DFT results

formula	space group	system	method	result
TaIrCo4	F-43m	(001) in-plane biaxial strain of +1.5%	HISS	electronic DOS in a window of about ±0.2 eV centered on the Fermi energy 0.454 states/eV per atom; degree of spin polarisation around E_F -33.27 %; largest on-site spin moment 2.041 Bohr magnetons
In5As2Sb3	R3m	-	r2SCAN	crystallographic density D_x 5.560 g/cm³; mean nearest-neighbour (NN) spacing 2.723 Å; cell length a 4.514 Å; c 55.31 Å; ⟨d_NN⟩ (In site, 4-fold coordination) 2.766 Å
PbMn2Cl6	P-31m	-	PBEsol	bulk modulus B_0 39 GPa
Nb5Sb	Cmmm	-	PBEsol	average volume per atom 18.0 Å3/atom